Simulation summary

gaseous ReI5, name: rhenium pentaiodide
functional: ωB97M-V//ωB97X-D3(BJ)
ground-state spin multiplicity: 3

gaseous CoCp(CNMe)⁻, anion of: (cyclopentadienyl)(methyl isocyanide)cobalt
functional: ωB97M-V//ωB97X-D3(BJ)
remark: spin-contaminated
ground-state spin multiplicity: 2

gaseous IrCp(CO)(PF3)
functional: ωB97M-V//PBE0-D3(BJ)
ground-state spin multiplicity: 1

gaseous Mo(iPrCp)2H⁻, anion of: hydridobis(isopropylcyclopentadienyl)molybdenum
functional: ωB97M-V//ωB97X-D3(BJ)
ground-state spin multiplicity: 1

gaseous Nb(SH)⁻, anion of: (sulfanyl)niobium
functional: ωB97M-V//ωB97X-D3(BJ)
remark: a ground state's spin is unsure
ground-state spin multiplicity: 4

gaseous PtOCl2, name: dichlorooxoplatinum
functional: ωB97M-V//ωB97X-D3(BJ)
remark: a ground state's spin is unsure
ground-state spin multiplicity: 3

gaseous Fe(cod)(CO)3, cod: 1,5-cyclooctadiene
functional: ωB97M-V//PBE0-D3(BJ)
ground-state spin multiplicity: 1

gaseous MoOI3
functional: ωB97M-V//PBE0-D3(BJ)
ground-state spin multiplicity: 2

gaseous Rh(C5Me5), name: (pentamethylcyclopentadienyl)rhodium
functional: ωB97M-V//ωB97X-D3(BJ)
ground-state spin multiplicity: 3

gaseous NbF⁺, cation of: niobium monofluoride
functional: ωB97M-V//ωB97X-D3(BJ)
ground-state spin multiplicity: 4

gaseous GeH(NH2), name: amidohydridogermanium
functional: ωB97M-V//ωB97X-D3(BJ)
ground-state spin multiplicity: 1

gaseous Ru(CO)(NH3), name: ammine(carbonyl)ruthenium
functional: ωB97M-V//ωB97X-D3(BJ)
ground-state spin multiplicity: 3

gaseous Ni(tfac)2, tfac: trifluoroacetylacetonato
functional: ωB97M-V//PBE0-D3(BJ)
remark: spin-contaminated; a ground state's spin is unsure
ground-state spin multiplicity: 1

gaseous ReBr⁺, cation of: rhenium monobromide
functional: ωB97M-V//ωB97X-D3(BJ)
ground-state spin multiplicity: 6

gaseous WH2Cl2⁻, anion of: dichlorodihydridotungsten
functional: ωB97M-V//ωB97X-D3(BJ)
ground-state spin multiplicity: 4

gaseous RhBr4, name: rhodium tetrabromide
functional: ωB97M-V//ωB97X-D3(BJ)
ground-state spin multiplicity: 2